We ran r2SCAN+rVV10 on the band of the rock of NH2 bonded to Si (3 modes per cell) at the reacting site before the step N-H* + HfCp(NMe2)3 → N-Hf(C5H5)(NMe2)2* + HNMe2 on β-Si₃N₄(0001) functionalized with NH₂ at 6.0/nm² and NH at 6.0/nm² (supercell cross-section 1.5 nm²) (remark: such values missed their lab check in r2SCAN+rVV10) and found that its intensity-weighted mean harmonic frequency is 875 1/cm and its harmonic frequency ω of the deuterated analog (D for H) is 694 1/cm. When HCOO on O-precovered Mo(110) (6.2 O/nm²) (cell cross-section 1.12 nm^2) is calculated with rev-vdW-DF2, the d_min(O–Mo), adsorbate O to surface Mo is 2.16 angstrom, the length of the longest O-C bond within the adsorbed species is 1.30 angstrom and the d_C–H of the adsorbed species is 1.10 angstrom. We ran r2SCAN-D4//ωB97X-D3(BJ) on cleavage of the SiH₃–I bond in gas-phase SiH₃I (remark: not checked against measurements) and found that its D_0 is 3.03 eV. We ran PBE0-D3(BJ)//ωB97X-D3(BJ) on the reactant complex of the gas-phase abstraction TiI4 + SiCl3 → TiI3 + SiCl3I (doublet) (remark: not checked against measurements) and found that its ΔH(298 K) relative to separated reactants is -42.5 kJ/mol. When zinc and zirconium co-doped GaN, hexagonal BN-like polymorph with planarity enforced, 12.5% and 12.5% of cation sites respectively (fully relaxed, single Ga₃₆Zn₆Zr₆N₄₈ SQS) is calculated with DFT-r2SCAN (remark: not checked against measurements), the total energy difference with respect to the wurtzite phase is 316.8 meV per formula unit. We ran ωB97M-V/SMD//B3LYP-D4 on In–O bond cleavage in In(OH)₂(H₂O)-OIn(OH)₂(H₂O) (a cluster model of In₂O₃) by HCl in aqueous solution (1 M preassembled etchant plus 3 more explicit water molecules, initial binding of the incoming ligand at the metal, not the lowest channel identified) (remark: this method missed its lab check; the metal has fewer neighbors than in many solids, so may react far more easily than its film; the metal may hold too few waters; ωB97M-V's barriers on metals are below measured ones; forms with a further bridge, which can be much lower, were left out) and found that its ΔG‡ at 25 °C (maximum rise in G from the reactants or any prior minimum) is 45.6 kJ/mol. When I on P's site in zinc-blende InP (F-43m) (with the pure elements as reservoirs) is calculated with r2SCAN+rVV10 with HSE06 band edges (remark: not converged with the cell's size; not checked against measurements), the formation energy (E_F = E_g/2) is 0.74 eV and the most stable charge state with the Fermi level at midgap is 2 e. When scission of surface-bound CH₂CO into surface-bound CH₂ and CO on Rh(211) is calculated with r2SCAN+rVV10//rev-vdW-DF2 (remark: the same calculation in rev-vdW-DF2 missed its lab check; the slab's lower magnetic state isn't used), the energy barrier for the surface reaction from the adsorbed initial state is 0.47 eV and the transition-state energy relative to the gas-phase reactant is -2.00 eV. When Y-doped monoclinic Hf₀.₅Zr₀.₅O₂ (P21/c) with Y on 6.25% of cation sites and charge-compensating vacancies on 1.56% of O sites (in-plane lattice fixed to the polar phase's (001) plane at +1% biaxial strain, most stable orientation of this phase, one Hf₁₅Zr₁₅Y₂O₆₃ special quasirandom structure) is calculated with DFT-PBEsol (remark: not checked against measurements), the energy referenced to the polar Pca21 film is -43.3 meV per formula unit. When an O vacancy in a stack of amorphous Ta2O5 between TiN(001) electrodes (7.4 Å from the electrode's outer plane at interface 1, in the amorphous Ta2O5, at a site bonded to 2 Ta, 8.6×10¹³ per cm²) is calculated with DFT-HSE06 (remark: one site in one model; far spins add noise; not checked against measurements), the defect formation energy at the electrode Fermi level, referenced to O₂ molecules is 5.92 eV, the energy of O uptake by the electrode from this site onto an interior N site, the N relocating towards or into the interface (negative when downhill) is 6.80 eV, the E_scav(O), this site → pre-existing V_N in the electrode (negative = exothermic) is 1.75 eV and the relocation energy of oxygen from this site to the nearest interface (negative if favorable) is 2.63 eV. When the reaction HBr(g) → HBr(surface, split or whole) on HBr/m-HfO₂(-111) at a coverage of 1.5 HBr per nm², starting from the clean surface (1.31 nm^2 surface supercell) is calculated with rev-vdW-DF2//r2SCAN+rVV10 (remark: not checked against measurements), the coverage-averaged reaction energy, 0 → this coverage is -1.96 eV and the mean reaction energy between 0.8 nm⁻² and this coverage is -1.94 eV. We ran HSE06-D3(BJ)//r2SCAN+rVV10 on the etch step (*Si)SiH3 + H(g) → *Si• + SiH4(g) (H• breaking the last Si-Si back bond; once the site has reacted with 2 H2) on Si(111) with a full layer of H, one on each top Si atom (1.15 nm^2 surface supercell) (remark: not checked against measurements) and found that its overall reaction energy, separated reactants to separated products is -1.52 eV.